Relaxed structures from a DFT study of Rh(cod)Cp adsorbed on Rh(100)

They can include metastable forms and reference structures, such as a clean host or a free molecule. Learned potentials proposed many of the starting structures, and made any amorphous part.

A slab (C13H17Rh126), relaxed in rev-vdW-DF2 with the first 75 atoms held:
156
Lattice="13.4753 0 0 0 13.4753 0 0 0 27.5" pbc="T T F"
Rh 0 0 6
Rh 2.695 0 6
Rh 5.39 0 6
Rh 8.085 0 6
Rh 10.78 0 6
Rh 0 2.695 6
Rh 2.695 2.695 6
Rh 5.39 2.695 6
Rh 8.085 2.695 6
Rh 10.78 2.695 6
Rh 0 5.39 6
Rh 2.695 5.39 6
Rh 5.39 5.39 6
Rh 8.085 5.39 6
Rh 10.78 5.39 6
Rh 0 8.085 6
Rh 2.695 8.085 6
Rh 5.39 8.085 6
Rh 8.085 8.085 6
Rh 10.78 8.085 6
Rh 0 10.78 6
Rh 2.695 10.78 6
Rh 5.39 10.78 6
Rh 8.085 10.78 6
Rh 10.78 10.78 6
Rh 1.348 1.348 7.906
Rh 4.043 1.348 7.906
Rh 6.738 1.348 7.906
Rh 9.433 1.348 7.906
Rh 12.128 1.348 7.906
Rh 1.348 4.043 7.906
Rh 4.043 4.043 7.906
Rh 6.738 4.043 7.906
Rh 9.433 4.043 7.906
Rh 12.128 4.043 7.906
Rh 1.348 6.738 7.906
Rh 4.043 6.738 7.906
Rh 6.738 6.738 7.906
Rh 9.433 6.738 7.906
Rh 12.128 6.738 7.906
Rh 1.348 9.433 7.906
Rh 4.043 9.433 7.906
Rh 6.738 9.433 7.906
Rh 9.433 9.433 7.906
Rh 12.128 9.433 7.906
Rh 1.348 12.128 7.906
Rh 4.043 12.128 7.906
Rh 6.738 12.128 7.906
Rh 9.433 12.128 7.906
Rh 12.128 12.128 7.906
Rh 0 0 9.811
Rh 2.695 0 9.811
Rh 5.39 0 9.811
Rh 8.085 0 9.811
Rh 10.78 0 9.811
Rh 0 2.695 9.811
Rh 2.695 2.695 9.811
Rh 5.39 2.695 9.811
Rh 8.085 2.695 9.811
Rh 10.78 2.695 9.811
Rh 0 5.39 9.811
Rh 2.695 5.39 9.811
Rh 5.39 5.39 9.811
Rh 8.085 5.39 9.811
Rh 10.78 5.39 9.811
Rh 0 8.085 9.811
Rh 2.695 8.085 9.811
Rh 5.39 8.085 9.811
Rh 8.085 8.085 9.811
Rh 10.78 8.085 9.811
Rh 0 10.78 9.811
Rh 2.695 10.78 9.811
Rh 5.39 10.78 9.811
Rh 8.085 10.78 9.811
Rh 10.78 10.78 9.811
Rh 1.349 1.347 11.744
Rh 6.738 1.349 11.739
Rh 9.434 1.347 11.724
Rh 12.129 1.347 11.724
Rh 4.04 1.355 11.73
Rh 1.36 4.032 11.745
Rh 4.043 4.042 11.743
Rh 6.731 4.038 11.741
Rh 9.432 4.046 11.727
Rh 12.13 4.047 11.727
Rh 1.343 6.736 11.726
Rh 4.043 6.738 11.722
Rh 6.743 6.738 11.725
Rh 9.434 6.738 11.732
Rh 12.127 6.738 11.732
Rh 1.346 9.434 11.729
Rh 4.043 9.431 11.724
Rh 6.739 9.435 11.729
Rh 9.434 9.431 11.732
Rh 12.127 9.431 11.732
Rh 1.346 12.128 11.737
Rh 4.042 12.125 11.733
Rh 6.738 12.129 11.739
Rh 9.432 12.125 11.728
Rh 12.127 12.124 11.726
Rh 13.449 2.693 13.55
Rh 2.694 5.42 13.55
Rh 5.382 0.006 13.599
Rh 8.105 -0.001 13.556
Rh 10.78 -0.001 13.557
Rh 2.66 2.717 13.645
Rh 5.419 2.706 13.614
Rh 8.109 2.694 13.55
Rh 10.78 2.696 13.556
Rh 0.001 5.389 13.559
Rh 5.394 5.419 13.551
Rh 8.085 5.39 13.559
Rh 10.781 5.388 13.558
Rh 0.002 8.084 13.558
Rh 2.695 8.086 13.556
Rh 5.391 8.086 13.556
Rh 8.084 8.085 13.558
Rh 10.78 8.085 13.559
Rh 0 10.781 13.558
Rh 2.695 10.762 13.552
Rh 5.39 10.764 13.553
Rh 8.084 10.782 13.558
Rh 10.78 10.781 13.558
Rh 2.701 13.468 13.598
Rh 13.451 13.472 13.555
C 3.31 0.381 15.637
C 4.793 0.487 15.622
C 5.122 1.93 15.727
C 3.879 2.714 15.664
C 2.774 1.754 15.763
H 3.813 3.773 15.909
H 1.736 1.994 15.998
H 6.103 2.322 16.008
H 2.81 13 16.104
H 5.414 13.203 16.114
Rh 3.973 1.626 17.687
H 1.746 0.423 18.509
H 1.761 2.828 18.54
H 6.176 2.917 18.45
H 6.134 0.537 18.809
C 5.336 2.517 19.032
C 2.55 0.904 19.08
C 2.554 2.323 19.104
C 5.32 1.116 19.26
H 4.625 4.494 19.335
H 3.239 12.47 19.699
C 4.631 3.544 19.892
C 3.205 0.014 20.114
C 3.179 3.145 20.222
H 2.58 4.053 20.382
C 4.639 0.465 20.455
H 5.207 3.735 20.817
H 5.227 13.068 20.777
H 2.582 13.427 21.027
H 3.133 2.579 21.165
H 4.638 1.161 21.307

A slab (C13H17Rh126), relaxed in rev-vdW-DF2 with the first 75 atoms held:
156
Lattice="13.4753 0 0 0 13.4753 0 0 0 27.5" pbc="T T F"
Rh 0 0 6
Rh 2.695 0 6
Rh 5.39 0 6
Rh 8.085 0 6
Rh 10.78 0 6
Rh 0 2.695 6
Rh 2.695 2.695 6
Rh 5.39 2.695 6
Rh 8.085 2.695 6
Rh 10.78 2.695 6
Rh 0 5.39 6
Rh 2.695 5.39 6
Rh 5.39 5.39 6
Rh 8.085 5.39 6
Rh 10.78 5.39 6
Rh 0 8.085 6
Rh 2.695 8.085 6
Rh 5.39 8.085 6
Rh 8.085 8.085 6
Rh 10.78 8.085 6
Rh 0 10.78 6
Rh 2.695 10.78 6
Rh 5.39 10.78 6
Rh 8.085 10.78 6
Rh 10.78 10.78 6
Rh 1.348 1.348 7.906
Rh 4.043 1.348 7.906
Rh 6.738 1.348 7.906
Rh 9.433 1.348 7.906
Rh 12.128 1.348 7.906
Rh 1.348 4.043 7.906
Rh 4.043 4.043 7.906
Rh 6.738 4.043 7.906
Rh 9.433 4.043 7.906
Rh 12.128 4.043 7.906
Rh 1.348 6.738 7.906
Rh 4.043 6.738 7.906
Rh 6.738 6.738 7.906
Rh 9.433 6.738 7.906
Rh 12.128 6.738 7.906
Rh 1.348 9.433 7.906
Rh 4.043 9.433 7.906
Rh 6.738 9.433 7.906
Rh 9.433 9.433 7.906
Rh 12.128 9.433 7.906
Rh 1.348 12.128 7.906
Rh 4.043 12.128 7.906
Rh 6.738 12.128 7.906
Rh 9.433 12.128 7.906
Rh 12.128 12.128 7.906
Rh 0 0 9.811
Rh 2.695 0 9.811
Rh 5.39 0 9.811
Rh 8.085 0 9.811
Rh 10.78 0 9.811
Rh 0 2.695 9.811
Rh 2.695 2.695 9.811
Rh 5.39 2.695 9.811
Rh 8.085 2.695 9.811
Rh 10.78 2.695 9.811
Rh 0 5.39 9.811
Rh 2.695 5.39 9.811
Rh 5.39 5.39 9.811
Rh 8.085 5.39 9.811
Rh 10.78 5.39 9.811
Rh 0 8.085 9.811
Rh 2.695 8.085 9.811
Rh 5.39 8.085 9.811
Rh 8.085 8.085 9.811
Rh 10.78 8.085 9.811
Rh 0 10.78 9.811
Rh 2.695 10.78 9.811
Rh 5.39 10.78 9.811
Rh 8.085 10.78 9.811
Rh 10.78 10.78 9.811
Rh 1.348 1.347 11.732
Rh 4.041 1.347 11.732
Rh 6.734 1.347 11.726
Rh 9.432 1.349 11.724
Rh 12.132 1.35 11.727
Rh 1.346 4.038 11.725
Rh 4.044 4.041 11.729
Rh 6.739 4.041 11.738
Rh 9.433 4.045 11.744
Rh 12.117 4.055 11.746
Rh 1.348 6.738 11.722
Rh 4.041 6.738 11.724
Rh 6.735 6.737 11.733
Rh 9.441 6.736 11.73
Rh 12.127 6.738 11.743
Rh 1.348 9.438 11.725
Rh 4.044 9.435 11.729
Rh 6.739 9.434 11.738
Rh 9.434 9.433 11.739
Rh 12.123 9.425 11.741
Rh 1.348 12.129 11.732
Rh 4.041 12.129 11.732
Rh 6.735 12.128 11.727
Rh 9.432 12.129 11.724
Rh 12.132 12.127 11.727
Rh 10.779 10.805 13.55
Rh 2.695 0 13.558
Rh 5.391 0 13.558
Rh 8.085 0 13.557
Rh 10.781 0.001 13.556
Rh 13.473 0.001 13.558
Rh -0.001 2.696 13.559
Rh 2.694 2.698 13.558
Rh 5.391 2.695 13.558
Rh 8.082 2.672 13.556
Rh 10.778 2.67 13.55
Rh 0.03 5.389 13.55
Rh 2.696 5.39 13.556
Rh 5.372 5.391 13.552
Rh 8.08 5.397 13.601
Rh 10.8 5.355 13.644
Rh 0.03 8.089 13.551
Rh 2.697 8.086 13.556
Rh 5.374 8.085 13.553
Rh 8.089 8.079 13.595
Rh 10.794 8.116 13.615
Rh -0.001 10.78 13.559
Rh 2.695 10.779 13.558
Rh 5.392 10.78 13.558
Rh 8.084 10.801 13.555
C 8.477 6.008 15.638
C 8.56 7.492 15.621
C 10.8 6.615 15.665
C 9.997 7.845 15.73
C 9.858 5.496 15.759
H 11.86 6.563 15.907
H 10.113 4.466 16.013
H 10.376 8.838 15.992
H 7.632 5.496 16.113
H 7.786 8.104 16.102
Rh 9.702 6.737 17.685
H 8.822 9.134 18.434
H 10.655 4.392 18.521
H 11.2 8.774 18.507
H 8.301 4.784 18.835
C 9.174 8.283 19.032
C 10.372 5.295 19.076
C 10.578 8.076 19.08
C 8.985 5.516 19.28
H 12.425 5.722 19.398
H 7.177 7.895 19.638
C 11.476 5.867 19.938
C 8.186 7.79 20.066
C 11.286 7.369 20.226
C 8.42 6.314 20.446
H 12.269 7.836 20.385
H 7.468 5.865 20.766
H 11.569 5.294 20.88
H 8.206 8.437 20.964
H 10.721 7.52 21.159
H 9.097 6.237 21.31

A slab (C13H17Rh126), relaxed in rev-vdW-DF2 with the first 75 atoms held:
156
Lattice="13.4753 0 0 0 13.4753 0 0 0 27.5" pbc="T T F"
Rh 0 0 6
Rh 2.695 0 6
Rh 5.39 0 6
Rh 8.085 0 6
Rh 10.78 0 6
Rh 0 2.695 6
Rh 2.695 2.695 6
Rh 5.39 2.695 6
Rh 8.085 2.695 6
Rh 10.78 2.695 6
Rh 0 5.39 6
Rh 2.695 5.39 6
Rh 5.39 5.39 6
Rh 8.085 5.39 6
Rh 10.78 5.39 6
Rh 0 8.085 6
Rh 2.695 8.085 6
Rh 5.39 8.085 6
Rh 8.085 8.085 6
Rh 10.78 8.085 6
Rh 0 10.78 6
Rh 2.695 10.78 6
Rh 5.39 10.78 6
Rh 8.085 10.78 6
Rh 10.78 10.78 6
Rh 1.348 1.348 7.906
Rh 4.043 1.348 7.906
Rh 6.738 1.348 7.906
Rh 9.433 1.348 7.906
Rh 12.128 1.348 7.906
Rh 1.348 4.043 7.906
Rh 4.043 4.043 7.906
Rh 6.738 4.043 7.906
Rh 9.433 4.043 7.906
Rh 12.128 4.043 7.906
Rh 1.348 6.738 7.906
Rh 4.043 6.738 7.906
Rh 6.738 6.738 7.906
Rh 9.433 6.738 7.906
Rh 12.128 6.738 7.906
Rh 1.348 9.433 7.906
Rh 4.043 9.433 7.906
Rh 6.738 9.433 7.906
Rh 9.433 9.433 7.906
Rh 12.128 9.433 7.906
Rh 1.348 12.128 7.906
Rh 4.043 12.128 7.906
Rh 6.738 12.128 7.906
Rh 9.433 12.128 7.906
Rh 12.128 12.128 7.906
Rh 0 0 9.811
Rh 2.695 0 9.811
Rh 5.39 0 9.811
Rh 8.085 0 9.811
Rh 10.78 0 9.811
Rh 0 2.695 9.811
Rh 2.695 2.695 9.811
Rh 5.39 2.695 9.811
Rh 8.085 2.695 9.811
Rh 10.78 2.695 9.811
Rh 0 5.39 9.811
Rh 2.695 5.39 9.811
Rh 5.39 5.39 9.811
Rh 8.085 5.39 9.811
Rh 10.78 5.39 9.811
Rh 0 8.085 9.811
Rh 2.695 8.085 9.811
Rh 5.39 8.085 9.811
Rh 8.085 8.085 9.811
Rh 10.78 8.085 9.811
Rh 0 10.78 9.811
Rh 2.695 10.78 9.811
Rh 5.39 10.78 9.811
Rh 8.085 10.78 9.811
Rh 10.78 10.78 9.811
Rh 1.346 1.346 11.729
Rh 4.043 1.349 11.724
Rh 6.74 1.346 11.729
Rh 9.434 1.349 11.732
Rh 12.127 1.349 11.732
Rh 1.343 4.043 11.725
Rh 4.043 4.042 11.723
Rh 6.742 4.044 11.725
Rh 9.434 4.042 11.732
Rh 12.127 4.042 11.732
Rh 1.357 6.745 11.743
Rh 4.042 6.739 11.744
Rh 6.726 6.747 11.745
Rh 9.431 6.734 11.727
Rh 12.129 6.734 11.727
Rh 1.348 9.432 11.74
Rh 4.043 9.425 11.731
Rh 6.736 9.432 11.742
Rh 9.432 9.434 11.724
Rh 12.127 9.434 11.724
Rh 1.346 12.127 11.738
Rh 4.043 12.131 11.733
Rh 6.739 12.127 11.738
Rh 9.434 12.132 11.727
Rh 12.128 12.131 11.727
Rh 0.001 -0.001 13.558
Rh 2.696 0.017 13.553
Rh 5.39 0.017 13.552
Rh 8.085 -0.001 13.558
Rh 10.78 -0.001 13.558
Rh 0.002 2.696 13.558
Rh 2.695 2.694 13.556
Rh 5.391 2.694 13.556
Rh 8.083 2.696 13.558
Rh 10.78 2.696 13.558
Rh 0 5.391 13.559
Rh 2.692 5.361 13.551
Rh 5.392 5.361 13.551
Rh 8.085 5.391 13.559
Rh 10.78 5.392 13.558
Rh 2.663 8.072 13.622
Rh 5.425 8.067 13.638
Rh 8.11 8.087 13.55
Rh 10.78 8.085 13.556
Rh 13.451 8.087 13.55
Rh 2.703 10.779 13.597
Rh 5.384 10.784 13.596
Rh 8.108 10.783 13.556
Rh 10.78 10.781 13.556
Rh 13.454 10.782 13.556
C 3.301 10.334 15.624
C 4.788 10.371 15.632
C 4.107 8.068 15.665
C 2.905 8.91 15.738
C 5.258 8.973 15.756
H 4.129 7.006 15.902
H 1.902 8.567 16
H 6.28 8.683 16.006
H 2.718 11.127 16.109
H 5.327 11.2 16.107
Rh 4.067 9.166 17.686
H 1.814 7.96 18.443
H 6.329 10.299 18.517
H 6.228 7.897 18.58
H 1.934 10.343 18.767
C 2.662 8.34 19.028
C 5.447 8.437 19.128
C 5.501 9.855 19.085
C 2.723 9.743 19.237
H 3.298 6.344 19.369
H 4.874 11.797 19.669
C 3.32 7.303 19.911
C 4.866 10.783 20.098
C 4.781 7.655 20.251
H 5.347 6.729 20.431
C 3.413 10.389 20.429
H 2.853 11.286 20.73
H 2.728 7.146 20.833
H 5.481 10.835 21.018
H 4.837 8.233 21.186
H 3.379 9.706 21.292

A slab (C13H17Rh126), relaxed in rev-vdW-DF2 with the first 75 atoms held:
156
Lattice="13.4753 0 0 0 13.4753 0 0 0 27.5" pbc="T T F"
Rh 0 0 6
Rh 2.695 0 6
Rh 5.39 0 6
Rh 8.085 0 6
Rh 10.78 0 6
Rh 0 2.695 6
Rh 2.695 2.695 6
Rh 5.39 2.695 6
Rh 8.085 2.695 6
Rh 10.78 2.695 6
Rh 0 5.39 6
Rh 2.695 5.39 6
Rh 5.39 5.39 6
Rh 8.085 5.39 6
Rh 10.78 5.39 6
Rh 0 8.085 6
Rh 2.695 8.085 6
Rh 5.39 8.085 6
Rh 8.085 8.085 6
Rh 10.78 8.085 6
Rh 0 10.78 6
Rh 2.695 10.78 6
Rh 5.39 10.78 6
Rh 8.085 10.78 6
Rh 10.78 10.78 6
Rh 1.348 1.348 7.906
Rh 4.043 1.348 7.906
Rh 6.738 1.348 7.906
Rh 9.433 1.348 7.906
Rh 12.128 1.348 7.906
Rh 1.348 4.043 7.906
Rh 4.043 4.043 7.906
Rh 6.738 4.043 7.906
Rh 9.433 4.043 7.906
Rh 12.128 4.043 7.906
Rh 1.348 6.738 7.906
Rh 4.043 6.738 7.906
Rh 6.738 6.738 7.906
Rh 9.433 6.738 7.906
Rh 12.128 6.738 7.906
Rh 1.348 9.433 7.906
Rh 4.043 9.433 7.906
Rh 6.738 9.433 7.906
Rh 9.433 9.433 7.906
Rh 12.128 9.433 7.906
Rh 1.348 12.128 7.906
Rh 4.043 12.128 7.906
Rh 6.738 12.128 7.906
Rh 9.433 12.128 7.906
Rh 12.128 12.128 7.906
Rh 0 0 9.811
Rh 2.695 0 9.811
Rh 5.39 0 9.811
Rh 8.085 0 9.811
Rh 10.78 0 9.811
Rh 0 2.695 9.811
Rh 2.695 2.695 9.811
Rh 5.39 2.695 9.811
Rh 8.085 2.695 9.811
Rh 10.78 2.695 9.811
Rh 0 5.39 9.811
Rh 2.695 5.39 9.811
Rh 5.39 5.39 9.811
Rh 8.085 5.39 9.811
Rh 10.78 5.39 9.811
Rh 0 8.085 9.811
Rh 2.695 8.085 9.811
Rh 5.39 8.085 9.811
Rh 8.085 8.085 9.811
Rh 10.78 8.085 9.811
Rh 0 10.78 9.811
Rh 2.695 10.78 9.811
Rh 5.39 10.78 9.811
Rh 8.085 10.78 9.811
Rh 10.78 10.78 9.811
Rh 1.349 1.348 11.738
Rh 4.043 1.344 11.727
Rh 6.738 1.344 11.727
Rh 9.432 1.349 11.739
Rh 12.128 1.345 11.734
Rh 1.346 4.043 11.742
Rh 4.043 4.042 11.724
Rh 6.738 4.042 11.724
Rh 9.434 4.043 11.741
Rh 12.128 4.051 11.731
Rh 1.337 6.729 11.744
Rh 4.041 6.742 11.727
Rh 6.739 6.741 11.727
Rh 9.442 6.73 11.743
Rh 12.128 6.737 11.743
Rh 1.352 9.432 11.725
Rh 4.043 9.433 11.732
Rh 6.737 9.433 11.732
Rh 9.428 9.432 11.725
Rh 12.128 9.434 11.722
Rh 1.35 12.129 11.729
Rh 4.044 12.126 11.732
Rh 6.737 12.126 11.732
Rh 9.431 12.129 11.729
Rh 12.128 12.127 11.724
Rh 2.72 5.388 13.55
Rh 2.695 0.001 13.558
Rh 5.39 0.001 13.558
Rh 8.086 0.001 13.558
Rh 2.718 2.693 13.556
Rh 5.39 2.695 13.557
Rh 8.063 2.693 13.556
Rh 10.789 2.695 13.6
Rh 13.47 2.694 13.597
Rh 0.034 5.41 13.631
Rh 5.39 5.391 13.556
Rh 8.061 5.388 13.55
Rh 10.748 5.404 13.627
Rh 0.002 8.116 13.55
Rh 2.694 8.085 13.559
Rh 5.39 8.083 13.558
Rh 8.085 8.085 13.559
Rh 10.777 8.115 13.551
Rh 0.001 10.782 13.556
Rh 2.693 10.78 13.558
Rh 5.39 10.78 13.558
Rh 8.087 10.78 13.558
Rh 10.78 10.781 13.556
Rh 0 13.459 13.553
Rh 10.781 13.459 13.553
C 11.398 3.137 15.631
C 12.884 3.127 15.63
C 10.972 4.553 15.732
C 12.155 5.417 15.661
C 13.326 4.536 15.754
H 12.161 6.48 15.897
H 0.87 4.848 15.991
H 9.967 4.875 16.012
H 10.829 2.333 16.115
H 13.441 2.311 16.108
Rh 12.177 4.331 17.686
H 1.096 3.461 18.462
H 9.83 5.303 18.498
H 0.736 5.842 18.472
H 10.219 2.957 18.868
C 0.244 3.829 19.047
C 10.731 5.033 19.062
C 0.038 5.235 19.06
C 10.953 3.651 19.297
H 11.161 7.093 19.334
H 13.329 1.85 19.705
C 11.305 6.157 19.896
C 13.224 2.87 20.107
C 12.806 5.971 20.189
H 13.275 6.956 20.327
C 11.748 3.113 20.478
H 11.298 2.169 20.817
H 10.732 6.273 20.836
H 0.395 2.914 21.004
H 12.957 5.427 21.134
H 11.667 3.81 21.326
